vdW-DF3-opt1 gives NiCu6Ru2 in No. 71 (remark: doubtful: it includes the strain energy of another functional's geometry) an enthalpy of mixing ΔH_mix from the I4/mmm end members NiCu8 and NiRu8 of 207.5 meV atom⁻¹.